Calculated properties

1. diffusion of the pair of substitutional Mn and a vacancy on Si sites along the (110) twin boundary in MnP-type NiSi: DFT (PBEsol) (remark: not checked against measurements) segregation energy from the same defect in bulk NiSi (negative if bound) -1.52 eV